## CoNi(10-11) surface in R-3m, rhombohedral, 8.5 Å thick
MEAM (force field) results
E_surf: 2.0 J/m^2

## Nb6WPt(100) surface in I4/mmm, tetragonal, 9.2 Å thick
DFT (r2SCAN) results
WF: 4.4 eV

## InAl2As3 in Cc, monoclinic
WC results
calculated largest eigenvalue gap in the neighborhood of the Fermi level: 1.055 eV
calculated gap between the highest occupied and lowest unoccupied levels: 1.055 eV

## Sr2Rh2GeSi in P4mm, Ca substituting for Sr (next to 4 Rh and 4 Si), 1 in 8
SevenNet-0 (machine-learned potential) results
remark: doubtful: it relaxed to a cell whose proportions differ from the given one's by over 8%
substitution energy: -0.2 eV

## Sc7Ge2Te2 in Imm2, orthorhombic
hybrid DFT (HSE06) results
density of states N(E) averaged over approximately E_F ± 0.4 eV: 0.622 states/eV per atom

## NaInGe2O6 in C2/c, P substituting for O (2-fold site), 1 in 24
DFT (LDA) results
net magnetic moment of the simulation cell (spin only): 1 μB
maximum local spin moment: 0.815 μB

## Ag2In3Bi in Fmm2, orthorhombic, Vac_Bi^{0} center, 36-atom supercell
HSE12s results
density of states N(E) averaged over approximately E_F ± 0.4 eV: 0.360 states/eV per atom

## CaMg2Cu4 in I4/mmm, tetragonal
hybrid DFT (HSE06) results
density of states N(E) averaged over approximately E_F ± 0.4 eV: 0.327 states/eV per atom

## stannite Cu2CdGeSe4
DFT (r2SCAN) results
calculated largest eigenvalue gap in the neighborhood of the Fermi level: 0.240 eV
calculated gap between the highest occupied and lowest unoccupied levels: 0.155 eV
expt.: band gap 1.29 eV (α, stannite type)

## Nb6Mo5Mn in Immm, orthorhombic, H_i^{0} center, 24-atom supercell
hybrid DFT (HSE06) results
density of states N(E) averaged over approximately E_F ± 0.4 eV: 0.527 states/eV per atom

## Ta5Fe(101) surface in P4/mmm, tetragonal, 9.1 Å thick
DFT (r2SCAN) results
WF: 3.7 eV

## SrRhGe2Si in I4mm, tetragonal, Vac_Rh^{0} center, 45-atom supercell
DFT (r2SCAN) results
mean outward relaxation of the nearest neighbours around the defect: 0.083 Å
maximum host-atom displacement: 0.383 Å

## Ta5W3 in R32, rhombohedral
PET-OMAD-S (machine-learned potential) results
cell volume per atom: 17 Å³/atom

## SrNi2Si(100) surface in Pmmn, orthorhombic, 7.9 Å thick
r2SCAN+rVV10 results
E_surf: 1.6 J/m^2

## TaAlN2(11-20) surface in P3m1, trigonal, 6.2 Å thick
DFT (PBEsol) results
electron affinity: 3.4 eV

## GeSe2 in I-42d, tetragonal, Cu_Ge center, substituted fraction x = 1/10
hybrid DFT (HSE06) results
calculated largest eigenvalue gap in the neighborhood of the Fermi level: 1.677 eV
calculated gap between the highest occupied and lowest unoccupied levels: 0.000 eV
expt.: undoped GeSe2 (amorphous): optical gap 2.2 eV (optical absorption)

## Ba8Bi5Te in I-4, tetragonal, Mn_Bi center (site 2 of 2), substituted fraction x = 1/10
DFT (PBEsol) results
density of states N(E) averaged over approximately E_F ± 0.4 eV: 0.337 states/eV per atom
DOS spin polarization near E_F: -35.11 %
net magnetic moment of the simulation cell (spin only): 4.532 μB
maximum local spin moment: 4.410 μB

## Ti3SnO8 in P2, monoclinic, P_O center (site 2 of 4), substituted fraction x = 1/16
hybrid DFT (HSE06) results
substitution energy: 7.2 eV

## DyMn2Ge2 in I4/mmm, tetragonal
DFT (r2SCAN) results
remark: doubtful
cell volume per atom: 19 Å³/atom

## W2TiMoSe8 in Pmm2, orthorhombic, Bi_Se center (next to 1 Mo and 2 W), substituted fraction x = 1/16
HSE12s+SOC results
density of states N(E) averaged over approximately E_F ± 0.4 eV: 0.273 states/eV per atom

## Cs3SO4F in P-43m, cubic, H_i^{0} center, 36-atom supercell
DFT (PBEsol) results
remark: doubtful: differences from other cells or methods may come from unequal k-meshes, smearings or other settings
maximum local spin moment: 0.721 μB

## V5Cr(100) surface in Cmmm, orthorhombic, 10.4 Å thick
hybrid DFT (HSE06) results
calculated band gap: 0.0 eV

## Sr7H12Br2 in P-6, neutral Br vacancy (15-fold site), 63-atom cell, from the pure elements
DFT (r2SCAN) results
remark: doubtful: a label or description may not fit the structure that was computed
E_f: 4.3 eV

## Cs2NaTiF6 in Fm-3m, cubic
DFT (PBEsol) results
calculated band gap: 0.0 eV

## BaAgGa3 in I4mm, tetragonal
PET-OMat-S (machine-learned potential) results
remark: without LO-TO splitting
highest-frequency Γ mode without LO–TO splitting: 148 1/cm

## HfGeSiN4 in I212121, orthorhombic, Vac_Ge^{0} center, 28-site supercell, all Δμ = 0 relative to the elemental phases
hybrid DFT (HSE06) results
remark: doubtful: it includes the strain energy of another functional's geometry
E_f: 6.1 eV

## BaIrAs2 in Cmcm, orthorhombic
DFT (PBEsol) results
cell volume per atom: 22 Å³/atom

## YRu2Ge2(100) surface in I4/mmm, tetragonal, 4.2 Å thick
PBEsol+DMFT results
calculated band gap: 0.0 eV

## Na2CuCaYS4 in P-42m, tetragonal
DFT (r2SCAN) results
effective mass of electrons: 0.52 m0

## YAg8 in I4/mmm, (110) surface, 18.6 Å film
r2SCAN+D3(BJ) results
density of states N(E) averaged over approximately E_F ± 0.2 eV: 0.437 states/eV per atom

## ordered Cs0.5Rb0.5InO(010) surface in Cm, monoclinic, 7.1 Å thick
TASK results
remark: doubtful: the cells may differ in a second way, such as a distortion that only some of them made, so their differences needn't come from the stated change
electron affinity: 1.0 eV

## TiMo3N4 in P3m1, trigonal
MS-B86bl results
remark: doubtful: it includes the strain energy of another functional's geometry
E_f: -0.5 eV per atom